Simulation summary

DFT-PBEsol predicts that famatinite-type InGa$_{3}$N$_{4}$ (remark: doubtful) has a mean electronic relative permittivity of 6.826 and a long-wavelength refractive index (mean over directions) of 2.613.
hybrid DFT (HSE06) predicts that CaSc$_{2}$TiO$_{6}$ (R$\bar{3}$, no. 148) (remark: doubtful) has a hole mass (harmonic mean over directions) of 1.115 m_e.
DFT (r2SCAN) gives K2TeI6 (Fm-3m) an energy of formation of -0.99 eV/atom.
PET-MAD-S 1.6+D3(BJ) (machine-learned potential) predicts that LiRhS$_{2}$ (P$\bar{3}$m1, no. 164) has a lowest optical phonon at the zone centre (negative if imaginary) of 209.8 cm⁻¹.